Computed values

Sr2CrNbO6 (C2/m), NSP calculation by GGA-PBEsol -> volume 11.8 A^3/atom
Cu2ZnGa2S5 (Cm), biaxially strained by +2.4% in the (010) plane by r²SCAN -> volume 19.4 A^3/atom
V6RuCo (Pm-3) by SevenNet-l3i5 (machine-learned potential) -> volume 13.1 A^3/atom
Sn5S7 (P-3m1), biaxially strained by +0.8% in the (0001) plane by r²SCAN+rVV10 -> volume 23.4 A^3/atom
CoIn2TiO6 (R3), biaxially strained by +1.5% in the (0001) plane by GGA-PBEsol -> volume 11.5 A^3/atom
Ce2YMn4Sn4 (Immm) by GGA-PBEsol -> volume 20.9 A^3/atom
Au2HgGeS4 (Pmn2_1) by GGA-PBEsol -> volume 22.4 A^3/atom
Cu4PdSn (C2) by GGA-PBEsol -> volume 13.5 A^3/atom